DFT results

| compound | symmetry | case | functional | near-Fermi-level density of states (DOS, window half-width ≈ 0.4 eV) [states/eV per atom] |
|---|---|---|---|---|
| Ge3Si2Sn | P3m1, trigonal | neutral tin-on-germanium antisite (next to 1 Si and 3 Sn), simulation box of 24 atoms | r²SCAN | 0.084 |